Computed values

| Crystal | Symmetry | Method | Logarithmic volume derivative of the magnetic moment | Bulk modulus B [GPa] |
|---|---|---|---|---|
| rhombohedral Zr3Fe8Al | R3m, #160 | r2SCAN | 1.16 | 140 |